DD-r2SCANH with spin-orbit coupling run on Cs9TaAs8I6 in P4 finished: calculated band gap = 3.78 eV
r2SCAN+rVV10 run on Ta₃Te₅ in P6₃/mmc finished: calculated band gap = 0.00 eV